DFT results

Q: What does r²SCAN50 give for triclinic RuCa<sub>4</sub>N<sub>4</sub> in P-1, no. 2?
A: The calculated lowest direct band-gap energy E<sub>dir</sub> is 3.944 eV.

Task: estimate the DFT (PBEsol) result for ZrPtSi in Pnma (remark: without LO-TO splitting).
Answer: maximum zone-center phonon frequency (no LO-TO splitting) 388 cm-1

Task: estimate the TM result for monoclinic Au<sub>2</sub>TlKTe<sub>2</sub> in C2/m, no. 12.
Answer: calculated band-gap energy 0.00 eV

Task: estimate the DFT (PBEsol) result for triclinic VCdAgSO<sub>3</sub> in P1, no. 1 (with the lattice vectors of AgZnVSO<sub>3</sub>) (remark: without LO-TO splitting).
Answer: maximum zone-center phonon frequency (no LO-TO splitting) 848 cm-1

Q: What does HSE06+D3 give for trigonal Al<sub>2</sub>Mg<sub>2</sub>S<sub>3</sub>Te<sub>2</sub> in P-3m1, no. 164?
A: The unit cell dimension a is 3.928 Å, the c-axis length is 16.12 Å, the ρ<sub>calc</sub> is 3.499 g/cm³ and the mean NN distance is 2.418 Å.

Q: What does PET-OMat-S (machine-learned potential) give for CuAu I (uniaxially strained by +2% along [110], zero transverse strain)?
A: The energy difference ΔE with respect to the unstrained lattice is 3.214 meV per atom and the longitudinal stress in uniaxial tension (+) or compression (−) is 3.372 GPa.

Task: estimate the DFT (PBEsol) result for trigonal HgCd<sub>2</sub>S<sub>2</sub>Te in P3m1, no. 156.
Answer: bulk modulus K 52 GPa

Task: estimate the SCAN result for alpha-tungsten diphosphide.
Answer: density of states N(E) averaged over approximately E<sub>F</sub> ± 0.2 eV 0.254 states/eV per atom

Task: estimate the DFT (PBEsol) result for tetragonal ZnNa<sub>2</sub>SiSe<sub>4</sub> in I-4, no. 82 (remark: without LO-TO splitting).
Answer: maximum zone-center phonon frequency (no LO-TO splitting) 413 cm-1

Q: What does HSEsol give for monoclinic Sn<sub>3</sub>CdPb<sub>2</sub>S<sub>6</sub> in C2/m, no. 12?
A: The calculated band-gap energy is 0.69 eV.

Q: What does DFT (r2SCAN) give for monoclinic InYGe<sub>2</sub>O<sub>7</sub> in C2, no. 5?
A: The hole effective mass (harmonic mean over directions) is 1.468 mₑ and the max. Γ phonon freq. (computed cell) is 918.3 cm-1.

Q: What does DFT (LDA) give for rhombohedral GeAs<sub>2</sub>Te<sub>4</sub> in R-3m, no. 166 (biaxially strained by +2.4% in the (0001) plane) (remark: doubtful: the gap is so narrow that the bands may be crossed or inverted)?
A: The calculated lowest direct band-gap energy E<sub>dir</sub> is 0.146 eV.

Q: What does DFT (r2SCAN) give for cubic In<sub>4</sub>Ni<sub>3</sub>Cu in Im-3m, no. 229?
A: The ΔH<sub>f</sub> is -0.06 eV per atom.

Q: What does DFT (PBEsol) give for monoclinic SrOF in C2/m, no. 12?
A: The cell volume per atom is 15.4 Å3/atom.

Q: What does MS0 give for cubic InCuNiHf in F-43m, no. 216 (biaxially strained by -2% in the (001) plane)?
A: The density of states N(E) averaged over approximately E<sub>F</sub> ± 0.2 eV is 0.399 states/eV per atom, the average Fermi velocity is 4.530 10⁵ m/s, the energy difference ΔE with respect to the unstrained lattice is 5.466 meV per atom and the average in-plane stress (tensile positive) is -3.125 GPa.

Task: estimate the DFT (PBEsol) result for AgNiIn2Bi2 in F222.
Answer: cell volume per atom 22.0 Å3/atom